At the PBEsol level, a free-standing 2D crystal of MgZnSn6O8 (remark: doubtful: the cell and its end members may not have kept one structure) shows an alloy formation energy referenced to the corresponding MgSn3O4 and ZnSn3O4 sheets of 3.063 meV/atom.